DFT results

[DFT-HSE06] ordered CdSn0.5Ge0.5As2 (#82): calculated maximum gap around the Fermi energy = 0.344 eV, calculated energy of the lowest unoccupied state relative to the highest occupied state = 0.344 eV